We ran r2SCAN on ScAlN2 in Cmmm and found that its V/N is 10.0 Å3/atom.